Compound & Symmetry & System & Functional & Remark & Result \\
\hline
diamond cubic Si & Fd$\bar{3}$m & Sb-Se pair (SbSi–SeSi), charge 0, spin 1/2, about C3v symmetry, nucleus: Se with 3 Si at 2.42 Å, part of the defect, 2.42 Å from the atom with the most spin & PBEsol on HSE06 geometries & probably depends on the cell's size & N↑ − N↓ in the atom's Voronoi cell 0.029 electrons \\
4H-SiC & P6$_{3}$mc & Si-on-C antisite defect complexed with vanadium on the Si site, 4H polytype, charge +2, spin 1/2, on the hexagonal site of C and the hexagonal site of Si, about Cs symmetry, nucleus: C with 4 Si at 1.86 to 1.89 Å, 4.03 Å from the atom with the most spin & r²SCAN on HSE06 geometries & - & N↑ − N↓ in the atom's Voronoi cell 0.008 electrons \\
monoclinic HfO2 & P21/c & Zr on Hf's site next to interstitial H, charge 0, spin 1/2, about C1 symmetry, nucleus: Hf with 7 O at 2.06 to 2.25 Å, 3.23 Å from the atom with the most spin & HSE & this charge is never the stable one & N↑ − N↓ in the atom's Voronoi cell 0.087 electrons; atomic p spin population ρ$_{p}$ (PAW sphere) 0.001 electrons; atomic d spin population ρ$_{d}$ (PAW sphere) 0.070 electrons \\
HfZrO4 & Pc & Al on Zr's site next to N on O's site, polar orthorhombic phase, Hf and Zr in alternate (001) planes, charge +3, spin 1/2, on the O site with 1 Hf and 2 Zr at a mean 2.11 Å, about C1 symmetry, nucleus: Hf with 7 O at 2.06 to 2.30 Å, 3.1 Å from the atom with the most spin & r²SCAN on HSE06 geometries & - & N↑ − N↓ in the atom's Voronoi cell 0.011 electrons \\
hexagonal La$_{2}$O$_{3}$ & - & Si-H pair (Si$_{La}$–H$_{i}$), charge +1, spin 1/2, about C1 symmetry, nucleus: Si with 4 O at 1.64 to 1.67 Å, part of the defect, 4.07 Å from the atom with the most spin & r²SCAN on HSE06 geometries & this charge is never the stable one; probably depends on the cell's size & N↑ − N↓ in the atom's Voronoi cell 0.003 electrons \\